DFT results

Calculations on Mg5AlZn2 (Amm2) with DFT-PBE yield an average bond length from Zn to its 12 closest atoms of 3.013 Å.